[PBE] Cr3B4 (space group Immm), +1% biaxial strain in the (001) plane: maximum first-shell Cr–neighbour separation r_max = 2.336 angstrom, relative change in the (001) interplanar spacing = -0.535 %
[PBE] CrPdO2 (space group No. 12), +1.5% uniaxial strain along [010]: maximum first-shell Cr–neighbour separation r_max = 1.989 angstrom, ⟨ε⊥⟩ = -0.353 %
[PBEsol] CrCo2CuO4 (space group No. 12), -0.5% biaxial strain in the (001) plane: maximum first-shell Cr–neighbour separation r_max = 1.875 angstrom, relative change in the (001) interplanar spacing = 0.546 %
[rev-vdW-DF2] CrPS4 (space group No. 12), -0.75% biaxial strain in the (001) plane: maximum first-shell Cr–neighbour separation r_max = 2.424 angstrom, relative change in the (001) interplanar spacing = 0.673 %
[PBE+D3(BJ)] CrO3 (space group Ama2), -0.8% biaxial strain in the (010) plane: maximum first-shell Cr–neighbour separation r_max = 1.754 angstrom, relative change in the (010) interplanar spacing = 0.782 %
[LDA] Hf3Nb3CrN7 (space group Cm), -0.75% biaxial strain in the (010) plane: maximum first-shell Cr–neighbour separation r_max = 2.197 angstrom, relative change in the (010) interplanar spacing = 0.541 %
[PBEsol] Fe2Cr (space group No. 69), +0.5% biaxial strain in the (001) plane: maximum first-shell Cr–neighbour separation r_max = 2.423 angstrom, relative change in the (001) interplanar spacing = -0.392 %
[PBE] Cr2Cs6O5 (space group No. 8), +0.5% uniaxial strain along [100]: maximum first-shell Cr–neighbour separation r_max = 1.855 angstrom, ⟨ε⊥⟩ = -0.084 %
[PBEsol] W2MoCrC4 (space group Pmm2), -1.5% biaxial strain in the (001) plane: maximum first-shell Cr–neighbour separation r_max = 2.110 angstrom, relative change in the (001) interplanar spacing = 0.993 %
[PBEsol] Cr2SeTe (space group Amm2), -1.5% biaxial strain in the (100) plane: maximum first-shell Cr–neighbour separation r_max = 2.771 angstrom, relative change in the (100) interplanar spacing = 1.840 %
[r2SCAN] Pb2CrO5 (space group No. 12), -0.8% uniaxial strain along [100]: maximum first-shell Cr–neighbour separation r_max = 1.653 angstrom, ⟨ε⊥⟩ = 0.257 %
[LDA] HfTi2CrN4 (space group No. 10), +1.6% biaxial strain in the (001) plane: maximum first-shell Cr–neighbour separation r_max = 2.117 angstrom, relative change in the (001) interplanar spacing = -1.278 %
[PBE] Mn3CrO8 (space group No. 12), -1.6% uniaxial strain along [001]: maximum first-shell Cr–neighbour separation r_max = 1.901 angstrom, ⟨ε⊥⟩ = 0.642 %
[LDA] SnCr3O8 (space group No. 12), +2.25% biaxial strain in the (001) plane: maximum first-shell Cr–neighbour separation r_max = 1.955 angstrom, relative change in the (001) interplanar spacing = -2.902 %
[r2SCAN] CrMoO6 (space group No. 38), -0.75% biaxial strain in the (001) plane: maximum first-shell Cr–neighbour separation r_max = 1.766 angstrom, relative change in the (001) interplanar spacing = 1.048 %
[PBE] AlFeCrSb (space group No. 4), -1% uniaxial strain along [001]: maximum first-shell Cr–neighbour separation r_max = 3.124 angstrom, ⟨ε⊥⟩ = 0.276 %
[r²SCAN+rVV10] Cr2OSI2 (space group No. 25): maximum first-shell Cr–neighbour separation r_max = 2.323 angstrom
[PBEsol] Cr3KO8 (space group No. 12), -2% uniaxial strain along [001]: maximum first-shell Cr–neighbour separation r_max = 1.918 angstrom, ⟨ε⊥⟩ = 0.364 %
[PBEsol] HCrO2 (space group No. 6), -1.2% uniaxial strain along [001]: maximum first-shell Cr–neighbour separation r_max = 1.981 angstrom, ⟨ε⊥⟩ = 0.486 %
[PBEsol] V2CrTa3C6 (space group C2/m), +0.8% biaxial strain in the (100) plane: maximum first-shell Cr–neighbour separation r_max = 2.116 angstrom, relative change in the (100) interplanar spacing = -0.448 %
[PBE] CrVH (space group No. 8), +4.5% biaxial strain in the (001) plane: maximum first-shell Cr–neighbour separation r_max = 1.746 angstrom, relative change in the (001) interplanar spacing = -3.915 %
[PBE] ZrTiCrN3 (space group No. 44), -1% biaxial strain in the (001) plane: maximum first-shell Cr–neighbour separation r_max = 2.187 angstrom, relative change in the (001) interplanar spacing = 0.749 %
[PBEsol] Cr2LiNaF8 (space group No. 71): maximum first-shell Cr–neighbour separation r_max = 1.958 angstrom
[PBEsol] HfZrCrN3 (space group Imm2), at 8 GPa (remark: doubtful): maximum first-shell Cr–neighbour separation r_max = 1.759 angstrom, dilatation ΔV/V = -2.768 %